{"compound": "(210) rock-salt PbTe surface", "space_group": "Fm-3m, no. 225", "system": "terminated by PbTe over PbTe", "method": "r2SCAN+rVV10", "Δz of surface Pb (positive away from the slab center) [Å]": -0.23, "Δz of surface Te (positive away from the slab center) [Å]": 0.01}
{"compound": "(100) NbVP surface", "space_group": "Pnma, no. 62", "system": "terminated by P over V", "method": "r2SCAN meta-GGA", "Δz of surface P (positive away from the slab center) [Å]": -0.04}
{"compound": "(104) TaNb3Ru4 surface", "space_group": "P4/mmm, no. 123", "system": "terminated by 2 Ru over TaNb3", "method": "r2SCAN meta-GGA", "Δz of surface Ru (positive away from the slab center) [Å]": -0.41}
{"compound": "(10-14) La2OSeF2 surface", "space_group": "R-3m, no. 166", "system": "terminated by F over La", "method": "r2SCAN meta-GGA", "Δz of surface F (positive away from the slab center) [Å]": 0.05}
{"compound": "(001) ErPdSn surface", "space_group": "Pnma, no. 62", "system": "terminated by Er over PdSn", "method": "r2SCAN meta-GGA", "Δz of surface Er (positive away from the slab center) [Å]": -0.43}
{"compound": "(001) CuSeO3 surface", "space_group": "P-1, no. 2", "system": "terminated by a half-occupied layer of Cu over SeO", "method": "r2SCAN meta-GGA", "Δz of surface Cu (positive away from the slab center) [Å]": -1.07}
{"compound": "(010) Y3AlO6 surface", "space_group": "Cmc21, no. 36", "system": "terminated by 2 O over O", "method": "r2SCAN meta-GGA", "Δz of surface O (positive away from the slab center) [Å]": -0.13}
{"compound": "(110) PrSiP3 surface", "space_group": "Pna21, no. 33", "system": "terminated by Pr over P, Pr, SiP, SiP2, P, Si, 4 P, P and PrP2", "method": "r2SCAN meta-GGA", "Δz of surface Pr (positive away from the slab center) [Å]": -0.44}